Calculated properties

- cubic ZrAuAl [F$\bar{4}$3m, no. 216]: MACE-MPA-0 (machine-learned potential) Voigt–Reuss–Hill shear modulus 46.41 GPa, modulus of elasticity (Hill average) 121.4 GPa, elastic stiffness coefficient c$_{11}$ 161.0 GPa, elastic stiffness coefficient c$_{12}$ 77.27 GPa, elastic stiffness coefficient c$_{44}$ 49.72 GPa, Hill-averaged Poisson ratio 0.308
- orthorhombic AgInTiS$_3$ [Cmcm, no. 63], (010) surface plane, 7.6 Å film: DFT (PBEsol) work function φ 4.45 eV
- monoclinic InAlTe$_3$ [Cc, no. 9], (010) surface plane, 19.3 Å film: N12-SX computed min. direct gap 1.882 eV
- copper(II) molybdate-III, (100) surface plane, 4.6 Å film: PBEsol+DMFT (remark: not the ground state) long-time d-shell moment in the paramagnet (maximum over sites) 0.708 μ_B, largest instantaneous d-shell moment m$_{inst}$ 1.658 μ_B
- tetragonal Ga$_2$SbS$_4$ [I4/m, no. 87]: DFT (r2SCAN) formation energy from the elements -0.52 eV per atom
- rhombohedral MgHg$_3$Te$_4$ [R3m, no. 160], (11$\bar{2}$0) surface plane, 6.9 Å film: hybrid DFT (HSE06) computed band gap E$_g$ 1.70 eV
- MgGeP2 [I-42d], Ag substituting for Ge, 12.5% Ag: PBEsol+SOC (remark: doubtful: the moment doesn't fit the electron count, so bands are partly filled on this k-mesh) computed largest energy gap near the Fermi level 1.076 eV, computed HOMO-LUMO energy gap ΔE$_{HL}$ 0.000 eV; vs expt.: undoped MgGeP2 (sphalerite, F-43m): band gap 2.0 eV
- IrNiSi [F-43m], Ga substituting for Si, 1 in 8: DFT (PBEsol) ΔE$_{sub}$ 1.73 eV
- orthorhombic Mg$_2$AgInS$_4$ [Fmm2, no. 42]: hybrid DFT (HSE06) onset energy of strong light absorption (abs. coeff. 10/μm) 4.107 eV, reflectance at 589 nm 14.29 %, real part of the complex refractive index at 589 nm 2.216, extinction coefficient k at 589 nm 0.000, real part of the complex refractive index at 193 nm 2.397, extinction coefficient k at 193 nm 0.954
- tetragonal Mg$_5$Au$_4$Ge [P4/mmm, no. 123], $\mathrm{V_{Mg}}$ (q = 0) defect (site 2 of 3), 40-atom cell: DFT (PBEsol) density of electronic states g(E) within roughly 0.4 eV on either side of the Fermi level 0.281 states/eV per atom
- CaMg2Rh [Pnma], (010) surface, 7.8 Å film: hybrid DFT (HSE06) computed band gap E$_g$ 0.00 eV
- YAuCuSi$_2$, (100) surface slab, about 10 Å thick, with Cd for the outermost Au: vdW-DF3-opt2 density of electronic states g(E) within roughly 0.2 eV on either side of the Fermi level 0.474 states/eV per atom
- tetragonal TaRuRh$_2$ [P4/mmm, no. 123]: DFT (r2SCAN) cell parameter a 3.847 Å, cell parameter along the c axis 3.902 Å
- orthorhombic MnPt$_2$Zn$_8$ [Immm, no. 71], (001) surface plane, 10.5 Å film: HISS (remark: not the ground state) work function φ 4.37 eV
- tetragonal ScPdAuCu [I$\bar{4}$m2, no. 119], $\mathrm{Ag_{Pd}}$ defect, 1 in 8: hybrid DFT (HSE06) ΔE$_{sub}$ 1.45 eV
- HfVS$_2$Se$_2$, freestanding sheet: DFT (PBEsol) density of electronic states g(E) within roughly 0.4 eV on either side of the Fermi level 0.500 states/eV per atom, spin polarization near the Fermi level 62.26 %, maximum site-projected spin moment 1.027 μ_B